Calculated properties

r2SCAN-D4//ωB97X-D3(BJ) predicts that the gas-phase ion-pair formation e⁻ + RuCp(CO) → RuCp⁻ + CO⁺ + e⁻ (remark: not checked against measurements; a ground state's spin is unsure) has a thermochemical threshold energy at 0 K of 15.94 eV.

HSE06 on r2SCAN+rVV10 geometries gives the (11-20)-oriented 180° domain wall in ZnO with the wurtzite structure (IDB with armchair geometry) (remark: not checked against measurements; small changes of the gap are unreliable) a calculated band gap (of a single domain, on the supercell's k-mesh) of 2.52 eV, a calculated band gap (with the walls, on the supercell's k-mesh) of 2.53 eV, a valence band edge relative to a single domain's of 0.03 eV and a conduction band edge relative to a single domain's of 0.03 eV.